1. α-cristobalite SiO2(101) with a single-silanol density of 4.9 nm⁻², band of the O-H stretch of weakly hydrogen-bonded OH bonded to Si (one mode per cell) at the reacting site after the step O-H* + Ru(EtCp)(dmpd) → O-Ru(dmpd)* + EtCpH (dmpd = 2,4-dimethylpentadienyl), 1.6 nm² surface cell: PBEsol (remark: such values missed their lab check in r2SCAN+rVV10; the product may have lower forms) harmonic vibrational wavenumber ν̃ 3187 cm-1